Simulation summary

| Compound | Case | Functional | Remark | Result |
|---|---|---|---|---|
| otherwise hydrogen-covered silicon (110) face | band of the Si-H stretch of SiH bonded to Ge and two Si (2 modes per cell) at the reacting site after the step Si2H6(g) → Si2H5* + H* (at two bonded surface atoms (bare Si and bare Ge)), lateral cell size 1.3 nm² | DFT-PBEsol | not checked against measurements; the product may have lower forms; rough, from few k-points | infrared intensity (per cell, summed over both in-plane directions) 100 km/mol |
| alpha-cristobalite SiO<sub>2</sub> (101) surface carrying 4.9 × 10¹⁴ single silanols/cm² | band of the bend of OH bonded to Si (mixed with the Si-O stretch of OH bonded to Si; the lower in wavenumber of 2 such; 3 modes per cell) at the reacting site before the step O-MoOCl3* + H → O-MoOCl2* + HCl (earlier: MoOCl4 binds at O-H and loses Cl as HCl), lateral cell size 1.6 nm² | DFT-PBEsol | not checked against measurements; rough, from few k-points | infrared intensity (per cell, summed over both in-plane directions) 530 km/mol |
| hydroxylated (1-102) surface of α-Al<sub>2</sub>O<sub>3</sub> at OH coverages of 4.1 nm⁻² (terminal) and 4.1 nm⁻² (bridging) | band of the O-H stretch of OH bonded to Al and Hf (the higher in wavenumber of 2 such; one mode per cell) at the reacting site after the step O-H* + HfCl4 → O-HfCl3* + HCl, lateral cell size 1.2 nm² | DFT-PBEsol | not checked against measurements; the product may have lower forms | infrared intensity (per cell, field normal to the surface) 7.2 km/mol |
| hydroxylated monoclinic HfO2(001), with 7.6 bridging OH per nm² | band of the O-H stretch of hydrogen-bonded OH bonded to two Hf (one mode per cell) at the reacting site after the step O-H* + O-MoO2Cl* → (O)2MoO2* + HCl (earlier: MoO2Cl2 binds at O-H and loses Cl as HCl), 1.1 nm² cell | DFT-PBEsol | not checked against measurements; the product may have lower forms | infrared intensity (per cell, field normal to the surface) 4.3 km/mol |
| β-Si<sub>3</sub>N<sub>4</sub>(0001) with 6.0 NH<sub>2</sub>/nm² and 6.0 NH/nm² | band of the C-H stretch of CH bonded to two C (5 modes per cell) at the reacting site after the step N-H* + SiPh(OMe)3 → N-SiPh(OMe)2* + MeOH, lateral cell size 1.5 nm² | rev-vdW-DF2 | not checked against measurements; the product may have lower forms | infrared intensity (per cell, field normal to the surface) 4.5 km/mol |
| otherwise hydrogen-covered germanium (110) face | band of the symmetric stretch of H bonded to B and Ge (one mode per cell) at the reacting site after the step B2H6(g) → BH3* + BH3(g) (at two bonded surface atoms (bare Ge and bare Ge)), lateral cell size 1.4 nm² | r²SCAN+rVV10 | not checked against measurements; the product may have lower forms | infrared intensity (per cell, field normal to the surface) 2.5 km/mol |
| OH/H-terminated GaAs(110) (one OH on each surface Ga, one H on each surface As) | band of the rock of CH3 bonded to Si (the 3rd highest in wavenumber of 3 such; one mode per cell) at the reacting site after the step O-H* + SiMe3(NMe2) → O-SiMe3* + HNMe2, lateral cell size 1.4 nm² | DFT-PBEsol | not checked against measurements; the product may have lower forms; rough, from few k-points | infrared intensity (per cell, summed over both in-plane directions) 0.8 km/mol |
| clean Ru(0001) | band of the bend of CH bonded to two C and Co (the 2nd highest in wavenumber of 6 such; one mode per cell) at the reacting site after the step CoCp(CO)2 → Co(C5H5)(CO)* + CO*, lateral cell size 1.0 nm² | r²SCAN+rVV10 | not checked against measurements; the product may have lower forms | infrared intensity (per cell, field normal to the surface) 0.0 km/mol |
| Si<sub>0.5</sub>Ge<sub>0.5</sub>(100) with OH bonded to each dimer's Si and H bonded to its Ge, alternating from side to side along the dimer row | band of the bend of OH bonded to Si (mixed with the Si-O stretch of OH bonded to Si; motion of the slab's own bonds; one mode per cell) at the reacting site before the step O-H* + SiMe3(NMe2) → O-SiMe3* + HNMe2, lateral cell size 1.2 nm² | DFT-PBEsol | not checked against measurements; one random arrangement of the alloy | infrared intensity (per cell, field normal to the surface) 2.6 km/mol |
| bare Ir(111) | band of the wag of CH2 bonded to C and Ir (mixed with the rock of CH3 bonded to C; one mode per cell) at the reacting site before the step ZnEt* → Zn* + Et* (earlier: ZnEt2 dissociates at its bond to Et), 1.0 nm² cell | r²SCAN+rVV10 | not checked against measurements; noisy force constants | infrared intensity (per cell, field normal to the surface) 8.0 km/mol |
| NH<sub>2</sub>/H-terminated AlN(10-10) (one NH<sub>2</sub> on each surface Al, one H on each surface N) | band of the Al-N stretch of NH2 bonded to Al (one mode per cell) at the reacting site after the step N-H* + SiMe3(NMe2) → N-SiMe3* + HNMe2, lateral cell size 0.9 nm² | DFT-PBEsol | not checked against measurements; the product may have lower forms | infrared intensity (per cell, field normal to the surface) 17 km/mol |
| amorphous InGaZnO<sub>4</sub> surface carrying 6.9 × 10¹⁴ OH/cm² | band of the symmetric Ga-O stretch of OH bonded to Ga and W (mixed with the bend of OH bonded to Ga and W; one mode per cell) at the reacting site after the step O-WF5* + H2O → O-WF4(OH)* + HF (earlier: WF6 binds at O-H and loses F as HF), lateral cell size 1.2 nm² | DFT-PBEsol | not checked against measurements; one small patch, and a learned potential made the glass; the product may have lower forms; rough, from few k-points | infrared intensity (per cell, summed over both in-plane directions) 160 km/mol |
| clean Rh(111) | band of the up-and-down vibration of H bonded to three Rh (one mode per cell) at the reacting site after the step H2O → OH* + H* (H2O dissociates at a bond to H), lateral cell size 1.0 nm² | DFT-PBEsol | not checked against measurements; the product may have lower forms | infrared intensity (per cell, field normal to the surface) 0.1 km/mol |